Computed values

With DFT (PBEsol), we obtain for Ti4Fe2As3 (titanium iron arsenide) [Amm2] a bulk modulus of 168 GPa. Calculations on La3YCu4S4Te4 [P1] with PET-MAD-S 1.6+D3(BJ) (machine-learned potential) yield a bulk modulus of 69 GPa. Calculations on ScNbFeSiGe [Cm] with MACE-MPA-0 (machine-learned potential) yield a bulk modulus of 139 GPa. Calculations on CsIBrF [I4/mmm] with DFT (PBEsol) yield a bulk modulus of 17 GPa. Calculations on Zr2TiGe2 (zirconium titanium germanide) [P4/mbm] with PET-MAD-S 1.6 (machine-learned potential) yield a bulk modulus of 110 GPa. With DFT (PBEsol), we obtain for the Y-Hf-Ir compound Y2Hf2Ir3 [R-3m] a bulk modulus of 121 GPa. Calculations on Rb5Cl4I [I4/mmm] with PET-OMat-S (machine-learned potential) yield a bulk modulus of 12 GPa. With PET-MAD-S 1.6 (machine-learned potential), we obtain for In2Al3As5 (indium aluminum arsenide) [Cm] a bulk modulus of 63 GPa. Calculations on the Ta-Nb-Mo compound Ta4Nb4Mo [I4/mmm] with DFT (PBEsol) yield a bulk modulus of 203 GPa. Calculations on the Sc-Zn-Al compound Sc2Zn3Al [P63/mmc] with DFT (PBEsol) yield a bulk modulus of 93 GPa. Calculations on Mo3WCo2Ni8Cu2 [I4/mmm] with PET-OMat-S (machine-learned potential) yield a bulk modulus of 218 GPa. With PET-OMat-S (machine-learned potential), we obtain for TaNb3AsP3 [C2] a bulk modulus of 183 GPa. With DFT (PBEsol), we obtain for Hf4Zr2FeAs2 (hafnium zirconium iron arsenide) [Amm2] a bulk modulus of 143 GPa. With MACE-MPA-0+D3(BJ) (machine-learned potential), we obtain for AgGaP2Se5S [P1] a bulk modulus of 35 GPa. With DFT (PBEsol), we obtain for ScSiGeTaO8 [I-4m2] a bulk modulus of 220 GPa. With SevenNet-l3i5+D3(BJ) (machine-learned potential), we obtain for Na2Li2HfO4 (sodium lithium hafnium oxide) [C2/m] a bulk modulus of 75 GPa. With MACE-MPA-0 (machine-learned potential), we obtain for Hf3Se (hafnium selenide) [I-4] a bulk modulus of 144 GPa. Calculations on BaGeTe3 [P-1] with PET-OMAD-S (machine-learned potential) yield a bulk modulus of 17 GPa. Calculations on Li3YAs2 [P-3m1] with DFT (PBEsol) yield a bulk modulus of 58 GPa. With PET-MAD-S 1.6 (machine-learned potential), we obtain for NbRuGe (niobium ruthenium germanide) [P-6m2] a bulk modulus of 190 GPa. Calculations on the W-Mo-Ga compound WMo2Ga [P42/mmc] with PET-OMAD-S (machine-learned potential) yield a bulk modulus of 240 GPa. With DFT (PBEsol), we obtain for the Pd-Ni-Au compound PdNiAu6 [I4/mmm] a bulk modulus of 183 GPa. With PET-OMat-S (machine-learned potential), we obtain for the Nb-Pt-Al compound Nb6PtAl [Pm-3] a bulk modulus of 161 GPa. With DFT (PBEsol), we obtain for In3Ga2P2As3 [Cm] a bulk modulus of 65 GPa. Calculations on PdSnS (palladium tin sulfide) [Pca21] with DFT (r2SCAN) yield a bulk modulus of 104 GPa. Calculations on Cu4MnSe4 [I-42m] with PET-OMat-S (machine-learned potential) yield a bulk modulus of 62 GPa. Calculations on the Y-Cu-Zn-Ag compound Y3CuZnAg [I4/mmm] with DFT (PBEsol) yield a bulk modulus of 74 GPa. With hybrid DFT (HSE06), we obtain for Ti3Fe5RuGe3 [Imm2] a bulk modulus of 243 GPa. Calculations on Sc3PdGa2 [P4/mmm] with SevenNet-l3i5 (machine-learned potential) yield a bulk modulus of 79 GPa. Calculations on MgHgS2 [Cm] with DFT (PBEsol) yield a bulk modulus of 58 GPa. Calculations on CuInSeS [Cc] with DFT (r2SCAN) yield a bulk modulus of 67 GPa. Calculations on the W-Mo compound W5Mo7 [C2/m] with DFT (PBEsol) yield a bulk modulus of 299 GPa.